monoclinic HfO2 [P21/c], interstitial Au, net spin 1 μB at charge +2 and 0 μB at charge +1 by r²SCAN (remark: one charge is never the lowest (negative U); one vibration describes it poorly; the host also self-traps holes; such barriers missed their lab check, and real ones can be far lower) => classical h⁺ capture barrier (CCD curve crossing, q_initial = +1) 0.01 eV, Marcus hole-capture barrier, q = +1 0.01 eV
4H-silicon carbide [P6_3mc], C-site S, hexagonal C site, spin moment 0 μB in charge state +2 and 1 μB in charge state +1 by DD-r2SCAN (remark: from an extrapolated curve; such barriers missed their lab check, and real ones can be far lower) => E_b,n (classical, CC diagram, q = +2 before capture) 0.13 eV, Marcus activation energy for electron capture by the defect in charge state +2 0.02 eV, Marcus hole-capture barrier, q = +1 1.85 eV